Formula  Space group  Theory  Bulk modulus B [GPa]
PtGaAl  No. 166  DFT (r2SCAN)  139